Calculations on mobile holes (h⁺) in NbCoSi (space group Pnma) with r2SCAN+SOC (remark: The undoped crystal's own electrons and holes change the coefficient by 10 μV/K or more up to 10²¹ per cm³ at 300 K, up to 10²¹ at 600 K and up to 10²¹ at 900 K, and the second set's often at heavier doping and lower temperature too. Those values, of which some even have their sign reversed, hang on the overlap, and on giving electrons and holes the same relaxation time) yield a peak relaxation-time-normalized power factor at 300 K of 0.46 ×10¹⁰ W/(m K² s), a peak relaxation-time-normalized power factor at 600 K of 0.44 ×10¹⁰ W/(m K² s) and a peak relaxation-time-normalized power factor at 900 K of 0.35 ×10¹⁰ W/(m K² s). Calculations on mobile holes (h⁺) in La3Ga4Cl (space group I4/mcm) with HSE06+SOC yield a peak relaxation-time-normalized power factor at 900 K of 0.012 ×10¹⁰ W/(m K² s). Calculations on electrons in Sr5Sb3F (space group I4/mcm) with r2SCAN+SOC (remark: The undoped crystal's own electrons and holes change the coefficient by 10 μV/K or more up to 10¹⁸ per cm³ at 900 K, and the second set's often at heavier doping and lower temperature too. Those values hang on the gap, and on giving electrons and holes the same relaxation time. r2SCAN usually makes a gap too narrow. HSE06 gives these bands a gap of 0.99 eV) yield a peak thermoelectric power factor per relaxation time at 300 K for a thermopower magnitude of 100 μV/K or more of 8.8 ×10¹⁰ W/(m K² s). With r2SCAN+SOC, we obtain for conduction electrons in cubic Na3SbS4 a peak relaxation-time-normalized power factor at 300 K of 8.5 ×10¹⁰ W/(m K² s), a peak relaxation-time-normalized power factor at 600 K of 16 ×10¹⁰ W/(m K² s) and a peak relaxation-time-normalized power factor at 900 K of 18 ×10¹⁰ W/(m K² s).